Simulation summary

vacant O site near the boundary between non-crystalline HfO$_{2}$ and non-crystalline Al$_{2}$O$_{3}$ (d = 5.0 Å from interface 1 into a-Al$_{2}$O$_{3}$, local coordination 3 × Al) was studied in hybrid DFT (HSE06) (remark: one site in one model; this method missed its lab check), where its Fermi-contact term A$_{iso}$ for Al-27, atom of highest spin density, q = +1 equals 324.6 MHz.